Relaxed structures from a DFT study of the ligand transfer F* + Al(CH3)3 → CH3* + AlF(CH3)2, which hands CH3 to the added Al atom (originally bonded to 5 F; already with 2 CH3 in place of as many F) on α-AlF3(01-12) with one added AlF3 unit

They can include metastable forms and reference structures, such as a clean host or a free molecule. Learned potentials proposed many of the starting structures, and made any amorphous part.

A slab (Al49C3F144H9), relaxed in r2SCAN+rVV10 with the first 56 atoms held:
205
Lattice="13.872 0 0 0.5614 13.8607 0 0 0 27.5" pbc="T T F"
F 6.68 0.451 6
F 13.616 0.451 6.001
F 3.353 3.916 6
F 10.285 3.914 6.001
F 6.958 7.379 6.001
F 13.898 7.383 6
F 3.633 10.847 6
F 10.57 10.849 6
F 1.965 0.369 7.363
F 8.901 0.369 7.363
F 3.991 1.794 7.396
F 10.927 1.794 7.397
F 5.574 3.834 7.363
F 12.509 3.834 7.362
F 0.663 5.26 7.395
F 7.6 5.259 7.396
F 2.246 7.3 7.363
F 9.181 7.299 7.362
F 4.272 8.725 7.396
F 11.207 8.725 7.395
F 5.854 10.765 7.363
F 12.791 10.765 7.363
F 0.944 12.19 7.396
F 7.88 12.19 7.396
Al 0.153 0.141 7.579
Al 7.089 0.141 7.579
Al 3.762 3.606 7.579
Al 10.697 3.606 7.58
Al 0.434 7.072 7.579
Al 7.37 7.071 7.579
Al 4.042 10.536 7.579
Al 10.978 10.537 7.579
Al 3.605 0.18 7.966
Al 10.541 0.18 7.967
Al 0.277 3.646 7.966
Al 7.214 3.645 7.967
Al 3.886 7.111 7.966
Al 10.822 7.111 7.965
Al 0.559 10.576 7.966
Al 7.494 10.576 7.966
F 6.93 1.913 8.076
F 13.866 1.913 8.076
F 2.002 3.298 8.083
F 8.938 3.297 8.086
F 3.603 5.378 8.076
F 10.539 5.378 8.075
F 5.611 6.763 8.085
F 12.546 6.763 8.082
F 7.211 8.843 8.075
F 14.147 8.843 8.077
F 2.283 10.227 8.084
F 9.219 10.228 8.083
F 3.883 12.308 8.076
F 10.819 12.308 8.077
F 5.891 13.693 8.084
F 12.827 13.693 8.084
F 4.139 3.348 9.416
F 11.075 3.339 9.425
F 0.807 6.799 9.42
F 7.745 6.8 9.425
F 11.353 10.27 9.417
F 8.042 13.729 9.412
F 1.087 13.751 9.445
F 4.395 10.302 9.47
F 3.272 0.586 9.606
F 10.244 0.609 9.619
F 6.895 4.071 9.614
F 13.836 4.06 9.617
F 3.578 7.507 9.622
F 10.506 7.532 9.615
F 7.191 11 9.613
F 14.134 11.015 9.612
F 5.461 0.6 10.833
F 12.402 0.614 10.925
F 0.669 2.02 10.913
F 7.606 2.014 10.867
F 2.124 4.082 10.89
F 9.062 4.061 10.873
F 4.278 5.469 10.915
F 11.207 5.481 10.886
F 5.736 7.51 10.894
F 12.668 7.528 10.88
F 0.943 8.945 10.865
F 7.902 8.935 10.879
F 9.348 10.999 10.868
F 11.493 12.418 10.883
F 2.415 11 10.958
F 4.564 12.414 10.982
Al 7.211 0.271 11.12
Al 3.876 3.743 11.133
Al 10.812 3.742 11.14
Al 0.551 7.209 11.135
Al 7.487 7.204 11.143
Al 11.092 10.674 11.132
Al 0.281 0.278 11.181
Al 4.169 10.656 11.25
Al 3.745 0.292 11.314
Al 7.349 3.74 11.343
Al 0.691 10.678 11.339
Al 7.637 10.667 11.35
Al 10.684 0.283 11.357
Al 0.409 3.75 11.356
Al 4.02 7.2 11.371
Al 10.954 7.212 11.351
F 10.423 2.046 11.621
F 3.47 2.055 11.552
F 5.595 3.406 11.606
F 12.526 3.424 11.617
F 7.103 5.499 11.62
F 14.022 5.51 11.611
F 2.261 6.869 11.613
F 9.204 6.877 11.615
F 3.763 8.938 11.619
F 10.702 8.974 11.612
F 5.909 10.313 11.598
F 12.802 10.351 11.579
F 7.386 12.439 11.609
F 14.31 12.444 11.621
F 2.566 13.824 11.637
F 9.489 13.819 11.609
F 6.897 0.749 12.851
F 13.899 0.732 12.942
F 3.569 4.125 12.902
F 10.493 4.205 12.88
F 7.179 7.664 12.884
F 14.12 7.665 12.872
F 10.789 11.139 12.871
F 4.184 0.233 13.033
F 0.982 10.378 13.048
F 3.956 10.989 12.986
F 11.075 0.013 13.078
F 0.789 3.482 13.079
F 7.743 3.462 13.064
F 4.389 6.904 13.096
F 11.335 6.937 13.073
F 8.056 10.396 13.061
F 9.068 0.672 14.384
F 11.203 2.153 14.437
F 5.713 4.083 14.367
F 12.639 4.127 14.424
F 0.927 5.605 14.405
F 7.87 5.6 14.423
F 9.323 7.562 14.435
F 11.473 9.073 14.408
F 6.055 11.071 14.387
F 1.211 12.542 14.388
F 8.206 12.548 14.394
Al 7.34 0.409 14.484
Al 10.898 3.886 14.528
Al 0.639 7.341 14.524
Al 7.578 7.347 14.535
F 2.384 7.553 14.482
F 4.597 9.013 14.466
Al 11.176 10.811 14.523
F 12.913 11.05 14.456
Al 0.384 0.411 14.626
F 2.144 0.758 14.591
Al 3.973 3.905 14.561
Al 3.919 0.381 14.814
F 4.27 2.158 14.756
Al 4.309 10.761 14.834
F 3.993 12.573 14.789
Al 10.815 0.399 14.913
Al 0.523 3.878 14.907
Al 7.475 3.856 14.892
Al 11.089 7.329 14.912
F 2.54 10.395 14.937
Al 0.815 10.763 14.862
Al 7.756 10.799 14.897
F 5.7 0.058 15.044
Al 4.167 7.342 14.953
F 12.6 0.085 15.126
F 7.167 2.043 15.112
F 0.192 2.092 15.143
F 2.33 3.574 15.105
F 9.271 3.55 15.106
F 10.759 5.527 15.14
F 5.973 6.987 15.133
F 12.88 6.987 15.087
F 0.448 8.971 15.12
F 7.455 8.994 15.143
F 9.561 10.474 15.103
F 11.035 12.464 15.123
F 3.863 5.523 15.175
F 10.492 0.805 16.495
F 7.133 4.235 16.477
F 0.262 4.288 16.501
F 10.817 7.749 16.499
F 0.591 11.147 16.476
F 7.517 11.259 16.487
H 1.483 13.145 16.535
F 3.842 0.388 16.605
F 3.877 7.687 16.557
C 4.399 11.082 16.841
H 3.334 11.38 16.967
H 5.164 11.865 16.962
H 1.231 0.895 17.325
C 1.807 13.666 17.444
H 4.599 10.312 17.582
Al 3.658 13.156 17.86
H 1.046 13.402 18.178
H 4.861 0.142 19.469
C 4.606 13.278 19.536
H 5.048 12.327 19.837
H 3.949 13.606 20.344

A slab (Al50C5F145H15), relaxed in r2SCAN+rVV10 with the first 56 atoms held:
215
Lattice="13.872 0 0 0.5614 13.8607 0 0 0 27.5" pbc="T T F"
F 6.68 0.451 6
F 13.616 0.451 6.001
F 3.353 3.916 6
F 10.285 3.914 6.001
F 6.958 7.379 6.001
F 13.898 7.383 6
F 3.633 10.847 6
F 10.57 10.849 6
F 1.965 0.369 7.363
F 8.901 0.369 7.363
F 3.991 1.794 7.396
F 10.927 1.794 7.397
F 5.574 3.834 7.363
F 12.509 3.834 7.362
F 0.663 5.26 7.395
F 7.6 5.259 7.396
F 2.246 7.3 7.363
F 9.181 7.299 7.362
F 4.272 8.725 7.396
F 11.207 8.725 7.395
F 5.854 10.765 7.363
F 12.791 10.765 7.363
F 0.944 12.19 7.396
F 7.88 12.19 7.396
Al 0.153 0.141 7.579
Al 7.089 0.141 7.579
Al 3.762 3.606 7.579
Al 10.697 3.606 7.58
Al 0.434 7.072 7.579
Al 7.37 7.071 7.579
Al 4.042 10.536 7.579
Al 10.978 10.537 7.579
Al 3.605 0.18 7.966
Al 10.541 0.18 7.967
Al 0.277 3.646 7.966
Al 7.214 3.645 7.967
Al 3.886 7.111 7.966
Al 10.822 7.111 7.965
Al 0.559 10.576 7.966
Al 7.494 10.576 7.966
F 6.93 1.913 8.076
F 13.866 1.913 8.076
F 2.002 3.298 8.083
F 8.938 3.297 8.086
F 3.603 5.378 8.076
F 10.539 5.378 8.075
F 5.611 6.763 8.085
F 12.546 6.763 8.082
F 7.211 8.843 8.075
F 14.147 8.843 8.077
F 2.283 10.227 8.084
F 9.219 10.228 8.083
F 3.883 12.308 8.076
F 10.819 12.308 8.077
F 5.891 13.693 8.084
F 12.827 13.693 8.084
F 4.146 3.335 9.415
F 0.814 6.801 9.417
F 7.744 6.811 9.425
F 4.425 10.263 9.418
F 11.352 10.265 9.416
F 8.038 13.732 9.417
F 11.048 3.365 9.477
F 1.081 13.75 9.458
F 3.284 0.622 9.604
F 10.236 0.609 9.613
F 6.924 4.078 9.617
F 13.848 4.052 9.618
F 3.568 7.54 9.613
F 10.503 7.517 9.617
F 7.175 11.005 9.613
F 14.112 10.997 9.613
F 5.468 0.608 10.848
F 12.405 0.588 10.938
F 0.693 1.999 10.937
F 7.608 2.02 10.881
F 2.141 4.062 10.859
F 4.273 5.485 10.88
F 5.729 7.538 10.872
F 12.667 7.529 10.863
F 0.943 8.94 10.867
F 7.874 8.957 10.884
F 2.411 10.987 10.866
F 9.337 11.002 10.878
F 4.569 12.411 10.851
F 11.489 12.405 10.855
F 9.072 4.068 10.976
F 11.206 5.477 10.955
Al 7.216 0.283 11.126
Al 3.88 3.742 11.127
Al 0.543 7.202 11.131
Al 7.481 7.214 11.14
Al 4.158 10.674 11.127
Al 11.094 10.671 11.128
Al 0.286 0.267 11.218
Al 3.752 0.281 11.307
Al 10.683 0.272 11.332
Al 10.83 3.734 11.259
Al 4.017 7.214 11.345
Al 0.694 10.664 11.344
Al 7.625 10.683 11.347
Al 0.426 3.738 11.355
Al 7.351 3.756 11.353
Al 10.953 7.21 11.355
F 3.506 2.037 11.616
F 10.427 2.01 11.639
F 5.591 3.421 11.587
F 12.566 3.391 11.617
F 7.083 5.521 11.615
F 14.041 5.507 11.601
F 2.266 6.891 11.608
F 9.192 6.903 11.619
F 3.772 8.98 11.615
F 10.696 8.983 11.596
F 12.808 10.347 11.609
F 5.872 10.361 11.615
F 7.374 12.449 11.612
F 14.325 12.414 11.625
F 2.586 13.788 11.616
F 9.485 13.807 11.605
F 6.915 0.748 12.876
F 3.59 4.197 12.874
F 7.155 7.691 12.876
F 14.107 7.67 12.867
F 10.776 11.147 12.867
F 3.852 11.16 12.864
F 4.228 0.002 13.014
F 13.895 0.664 12.973
F 10.606 4.113 13.004
F 0.887 3.519 13.055
F 7.643 3.477 13.075
F 4.407 6.939 13.064
F 11.355 7.006 13.064
F 1.095 10.358 13.055
F 7.995 10.414 13.076
F 11.591 13.774 13.05
F 2.203 0.692 14.282
F 12.724 4.168 14.336
F 1.257 12.494 14.336
F 11.188 2.04 14.378
F 0.981 5.64 14.443
F 7.844 5.639 14.444
F 2.392 7.612 14.396
F 9.306 7.638 14.401
F 4.546 9.088 14.375
F 11.491 9.093 14.416
F 12.938 11.056 14.376
F 8.125 12.549 14.391
Al 7.299 0.42 14.523
F 9.056 0.603 14.548
F 4.295 2.15 14.476
Al 3.971 3.912 14.528
F 5.706 4.128 14.485
Al 0.644 7.364 14.517
Al 7.576 7.374 14.522
Al 4.246 10.814 14.509
Al 11.201 10.812 14.507
F 5.987 11.053 14.463
Al 0.458 0.375 14.712
Al 3.895 0.394 14.763
Al 10.863 0.356 14.814
Al 11.005 3.85 14.817
Al 0.544 3.885 14.874
Al 7.49 3.876 14.903
Al 11.08 7.341 14.896
Al 4.144 7.354 14.895
Al 0.832 10.807 14.877
Al 7.765 10.802 14.914
F 0.223 2.111 15.045
F 9.216 3.513 14.978
F 10.709 5.614 15.045
F 5.655 0.092 15.115
F 12.601 0.053 15.105
F 7.141 2.047 15.138
F 2.372 3.547 15.115
F 3.824 5.559 15.125
F 12.895 7.034 15.1
F 5.943 7.053 15.099
F 0.515 9.01 15.123
F 2.641 10.489 15.115
F 9.566 10.506 15.083
F 4.109 12.493 15.078
F 7.434 9.02 15.152
F 11.072 12.451 15.16
F 0.983 0.129 16.411
F 3.541 0.743 16.454
F 10.581 0.7 16.542
F 7.243 4.227 16.519
F 0.32 4.258 16.49
F 3.859 7.79 16.476
F 10.799 7.787 16.48
F 0.513 11.214 16.464
F 7.513 11.267 16.496
H 12.067 2.649 16.768
C 11.32 3.451 16.777
H 10.274 3.217 17.024
H 11.678 4.261 17.405
Al 2.262 0.257 17.695
H 2.65 11.576 17.776
H 4.331 12.077 18.028
Al 10.796 1.644 18.09
H 8.288 2.241 18.121
H 13.194 0.819 18.239
H 1.451 2.647 18.168
C 3.288 12.323 18.257
C 2.005 1.878 18.718
C 9.018 1.847 18.835
C 12.383 0.959 18.956
H 2.975 2.312 18.984
H 8.639 0.888 19.203
H 3.172 12.184 19.335
H 12.753 13.851 19.425
H 12.756 1.629 19.734
H 1.472 1.704 19.655
H 9.015 2.532 19.687
